Calculated properties

At the r2SCAN+rVV10 on r2SCAN geometries level, one extra Ir atom in organosilicate glass (SiCOH) with a 1:1 methyl:Si ratio (q = 0, cell-to-cell mean) (remark: not checked against measurements; the glass is a bond-switching model; a saddle is unconfirmed) shows a migration barrier over 10 Å from the lowest-energy site of 2.38 eV. At the PBEsol on r2SCAN geometries level, Ni interstitial in a-Zr2Al2O7 (q = +2, cell-to-cell mean) (remark: not checked against measurements; a learned potential made the glass; an electronic state is unsure) shows a migration barrier over 10 Å from the lowest-energy site of 2.36 eV. At the r²SCAN level, an extra Zn atom in amorphous phosphosilicate with eight Si per P (q = 0, cell-to-cell mean) (remark: not checked against measurements; the glass is a bond-switching model) shows a migration barrier over 10 Å from the lowest-energy site of 1.78 eV. At the HSE06 on r2SCAN geometries level, an extra nickel atom in a borosilicate glass with four B to 15 Si atoms (q = 0, cell-to-cell mean) (remark: not checked against measurements; the glass is a bond-switching model) shows a migration barrier over 10 Å from the lowest-energy site of 1.15 eV. At the DD-PBE0 on r2SCAN geometries level, Ti interstitial in hydrogenated amorphous silicon carbonitride (a-SiCN:H, 21 at.% H) (q = 0, cell-to-cell mean) (remark: not checked against measurements; the glass is a bond-switching model; a saddle is unconfirmed; the guest binds to a flaw of the glass in some cells; an electronic state is unsure; a lower path may be missing) shows a migration barrier over 10 Å from the lowest-energy site of 4.20 eV. At the r2SCAN+rVV10 on r2SCAN geometries level, zinc interstitial in amorphous SiBCN with 8% hydrogen (q = 0, cell-to-cell mean) (remark: not checked against measurements; the glass is a bond-switching model; the guest binds to a flaw of the glass in some cells) shows a migration barrier over 10 Å from the lowest-energy site of 3.27 eV. At the DD-PBE0 on r2SCAN geometries level, Ir interstitial in a-SrTiO3 (q = +1, cell-to-cell mean) (remark: not checked against measurements; a learned potential made the glass) shows a migration barrier over 10 Å from the lowest-energy site of 3.20 eV. At the HSE06 on r2SCAN geometries level, La interstitial in a-Na2Si2O5 (q = +3, cell-to-cell mean) (remark: not checked against measurements; a learned potential made the glass; a saddle is unconfirmed; a lower path may be missing) shows a migration barrier over 10 Å from the lowest-energy site of 3.28 eV. At the HSE06 on r2SCAN geometries level, an extra Ti atom in porous organosilicate dielectric (SiCOH) with 2 CH3 : 3 Si (q = +1, cell-to-cell mean) (remark: not checked against measurements; the glass is a bond-switching model; a lower path may be missing; an electronic state is unsure) shows a migration barrier over 10 Å from the lowest-energy site of 1.82 eV. At the r2SCAN+rVV10 on r2SCAN geometries level, an additional cobalt atom in an amorphous Si-rich SiN:H matrix with 13 atomic percent hydrogen (q = +1, cell-to-cell mean) (remark: not checked against measurements; the glass is a bond-switching model) shows a migration barrier over 10 Å from the lowest-energy site of 2.28 eV. According to r²SCAN, an extra Co atom in amorphous GeS2 (charge 0, mean over cells) (remark: not checked against measurements; a learned potential made the glass; charge or spin leaves the guest in some cells; an electronic state is unsure; the guest binds to a flaw of the glass in some cells) has a migration barrier over 10 Å from the lowest-energy site of 1.77 eV. According to PBEsol on r2SCAN geometries, tin interstitial in amorphous SiBCN with 8% hydrogen (q = 0, cell-to-cell mean) (remark: not checked against measurements; the glass is a bond-switching model; the guest binds to a flaw of the glass in some cells; the glass settles at the lowest site, which raises the barrier; a lower path may be missing) has a migration barrier over 10 Å from the lowest-energy site of 1.71 eV. According to r²SCAN, an isolated Co atom dissolved in bond-switching-generated amorphous SiO2 of standard density (q = 0, cell-to-cell mean) (remark: not checked against measurements; the glass is a bond-switching model; an electronic state is unsure) has a migration barrier over 10 Å from the lowest-energy site of 1.33 eV. At the HSE06 on r2SCAN geometries level, Al interstitial in a-La2Hf2O7 (q = +1, cell-to-cell mean) (remark: not checked against measurements; a learned potential made the glass; charge or spin leaves the guest in some cells; a lower path may be missing) shows a migration barrier over 10 Å from the lowest-energy site of 2.50 eV. According to r2SCAN+rVV10 on r2SCAN geometries, a single Rh interstitial in amorphous SiOₓ, x = 1.5 (q = +1, cell-to-cell mean) (remark: not checked against measurements; the glass is a bond-switching model; charge or spin leaves the guest in some cells; an electronic state is unsure; a lower path may be missing) has a migration barrier over 10 Å from the lowest-energy site of 3.18 eV. According to r2SCAN+rVV10 on r2SCAN geometries, Ni interstitial in a-Al3O3N (q = +1, cell-to-cell mean) (remark: not checked against measurements; a learned potential made the glass; a lower path may be missing; the glass settles at the lowest site, which raises the barrier) has a migration barrier over 10 Å from the lowest-energy site of 2.00 eV. According to r²SCAN, a single Co interstitial in amorphous SiOₓ, x = 1.5 (q = +1, cell-to-cell mean) (remark: not checked against measurements; the glass is a bond-switching model) has a migration barrier over 10 Å from the lowest-energy site of 1.75 eV. According to HSE06 on r2SCAN geometries, Sc interstitial in a-Si2N2O (q = +1, cell-to-cell mean) (remark: not checked against measurements; a learned potential made the glass; a lower path may be missing; the guest binds to a flaw of the glass in some cells; the glass settles at the lowest site, which raises the barrier) has a migration barrier over 10 Å from the lowest-energy site of 3.98 eV. At the r2SCAN+rVV10 on r2SCAN geometries level, Co interstitial in a-MgSiO3 (q = 0, cell-to-cell mean) (remark: not checked against measurements; a learned potential made the glass) shows a migration barrier over 10 Å from the lowest-energy site of 1.43 eV. According to PBEsol on r2SCAN geometries, an extra Sn atom in amorphous ZrO2 (charge +4, mean over cells) (remark: not checked against measurements; a learned potential made the glass; a saddle is unconfirmed; a lower path may be missing) has a migration barrier over 10 Å from the lowest-energy site of 4.34 eV. At the r2SCAN+rVV10 on r2SCAN geometries level, an additional germanium atom in an amorphous Si-rich SiN:H matrix with 13 atomic percent hydrogen (q = 0, cell-to-cell mean) (remark: not checked against measurements; the glass is a bond-switching model) shows a migration barrier over 10 Å from the lowest-energy site of 3.43 eV. According to HSE06 on r2SCAN geometries, Ag interstitial in a-Ga2O3 (q = +1, cell-to-cell mean) (remark: not checked against measurements; a learned potential made the glass; a lower path may be missing) has a migration barrier over 10 Å from the lowest-energy site of 2.94 eV. According to DD-PBE0 on r2SCAN geometries, an extra Mg atom in amorphous SnO2 (charge +2, mean over cells) (remark: not checked against measurements; a learned potential made the glass) has a migration barrier over 10 Å from the lowest-energy site of 2.75 eV. At the r2SCAN+rVV10 on r2SCAN geometries level, Rh interstitial in a-In2O3 (q = +3, cell-to-cell mean) (remark: not checked against measurements; a learned potential made the glass; charge or spin leaves the guest in some cells; a lower path may be missing) shows a migration barrier over 10 Å from the lowest-energy site of 3.61 eV.